Task: estimate the r2SCAN+D3(BJ) result for La2STe2 (R-3m) (-1.5% (0001) biaxial strain).
Answer: computed band gap 1.23 eV

Q: What does DFT-r2SCAN give for Heusler Co2FeSi (shear strain of +1.8% between the [001] and [110] directions)?
A: The computed band gap is 0.00 eV.

Task: estimate the TASK result for In4GaB2P7 (Imm2) (on the lattice of In4GaB2As7).
Answer: computed band gap 1.04 eV

Task: estimate the DFT-HSE06 result for Ti8CoIr (P21/m) (+2.25% shear strain between [001] and [100]).
Answer: computed band gap 0.00 eV